First-principles data

Calculations on the (001) facet of orthorhombic rubidium strontium chloride (RbSrCl3) (space group Pnma, No. 62) (11.4-Å-thick slab) with HISS yield a computed smallest direct gap of 6.517 eV.
With HISS, we obtain for LiTaCoGa (space group F-43m) a computed smallest direct gap of 2.218 eV.
Calculations on the (110) facet of orthorhombic PbZrF6 (lead hexafluorozirconate) (space group Cmme, No. 67) (15.6-Å-thick slab) with HSE yield a computed smallest direct gap of 6.690 eV.
With HSE, we obtain for half-Heusler TiRhSb a computed smallest direct gap of 2.389 eV.
Calculations on the (110) facet of monoclinic tantalum sulfide (Ta2S3) (space group P21/m, No. 11) (8.6-Å-thick slab) with HSE yield a computed smallest direct gap of 0.622 eV.
Calculations on the (010) facet of orthorhombic NaC (disodium acetylide) (space group Immm, No. 71) (8.1-Å-thick slab) with HSE yield a computed smallest direct gap of 4.535 eV.
Calculations on the (010) facet of monoclinic lead tin sulfide (Pb3SnS4) (space group P21/m, No. 11) (4.1-Å-thick slab) with HSE yield a computed smallest direct gap of 2.331 eV.
Calculations on monoclinic barium bismuth oxide (Ba5Bi2O2) (space group C2/m, No. 12) with HSE yield a computed smallest direct gap of 1.461 eV.